vdW-DF-cx run on Ir2Pd3 in Immm, (001) surface, 13.6 Å film (remark: doubtful: it includes the strain energy of another functional's geometry) finished: γ_surf = 2.37 J/m²
PBE+D3 run on AlGa2PAs2 in I-4m2, #119, (100)-oriented surface, 5.9 Å film (remark: doubtful: it includes the strain energy of another functional's geometry) finished: γ_surf = 0.90 J/m²
PBEsol run on AgSe in F-43m, #216, (110)-oriented surface, 10.5 Å film (remark: doubtful: it includes the strain energy of another functional's geometry) finished: γ_surf = 0.34 J/m²
PBEsol run on PbZnPF in P4/nmm, (100) surface, 4.0 Å film finished: γ_surf = 0.47 J/m²
PBE run on Si2GeN4 in P2_1/m, #11, (010)-oriented surface, 4.5 Å film finished: γ_surf = 2.48 J/m²
PBE run on alpha-ZrSi in Pnma, (100) surface, 10.4 Å film (remark: doubtful: it includes the strain energy of another functional's geometry) finished: γ_surf = 2.36 J/m²
revPBE run on orthorhombic NiGe in Pnma, (100) surface, 13.3 Å film (remark: doubtful: it includes the strain energy of another functional's geometry) finished: γ_surf = 1.50 J/m²
PET-OMat-S (machine-learned potential) run on CuCo in P-6m2, #187, (11-20)-oriented surface, 4.9 Å film finished: γ_surf = 1.95 J/m²
LDA (VWN) run on InTl in R-3m, #166, (11-20)-oriented surface, 8.7 Å film (remark: doubtful: it includes the strain energy of another functional's geometry) finished: γ_surf = 0.49 J/m²
SevenNet-0 (machine-learned potential) run on MnKP in P4/nmm, #129, (100)-oriented surface, 3.8 Å film (remark: not the ground state) finished: γ_surf = 0.64 J/m²
MACE-MPA-0 (machine-learned potential) run on ScLuPCl in R3m, #160, (11-20)-oriented surface, 5.7 Å film finished: γ_surf = 0.94 J/m²
MACE-MPA-0 (machine-learned potential) run on Ag3O4 (silver(II,III) oxide) in P2_1/c, #14, (010)-oriented surface, 4.6 Å film finished: γ_surf = 0.74 J/m²
r²SCAN run on B1 lead selenide, (110)-oriented surface, 19.2 Å film (remark: doubtful: it includes the strain energy of another functional's geometry) finished: γ_surf = 0.42 J/m²
rSCAN run on LiZn in Fd-3m, (001) surface, 7.4 Å film (remark: doubtful: it includes the strain energy of another functional's geometry) finished: γ_surf = 0.89 J/m²
PBEsol run on Si2CGe in P3m1, (11-20) surface, 5.1 Å film finished: γ_surf = 0.73 J/m²
MACE-MPA-0 (machine-learned potential) run on Ta2O5 (tantala) in Cmmm, #65, (110)-oriented surface, 11.0 Å film finished: γ_surf = 0.59 J/m²
PBEsol run on AlInCdO4 in R3m, #160, (11-20)-oriented surface, 5.0 Å film finished: γ_surf = 1.09 J/m²
MACE-MPA-0 (machine-learned potential) run on lacunar spinel GaMo4S8 in F-43m, #216, (001)-oriented surface, 9.7 Å film finished: γ_surf = 0.55 J/m²
PBE run on Al2AgCo in P4mm, #99, (110)-oriented surface, 9.0 Å film (remark: doubtful: it includes the strain energy of another functional's geometry) finished: γ_surf = 1.01 J/m²
PBEsol run on corundum-type Ti2O3 in R-3c, (0001) surface, 9.3 Å film finished: γ_surf = 1.84 J/m²
PBE+D3(BJ) run on KRbCl2 in R-3m, #166, (11-20)-oriented surface, 9.0 Å film (remark: doubtful: it includes the strain energy of another functional's geometry) finished: γ_surf = 0.34 J/m²
LDA run on B27 titanium monosilicide, (001)-oriented surface, 9.9 Å film (remark: doubtful: it includes the strain energy of another functional's geometry) finished: γ_surf = 2.83 J/m²
PBEsol run on Nb2MgO5 in Cmcm, #63, (001)-oriented surface, 4.9 Å film finished: γ_surf = 0.69 J/m²
PBEsol run on Ca4P2O in I4/mmm, #139, (100)-oriented surface, 11.1 Å film finished: γ_surf = 0.97 J/m²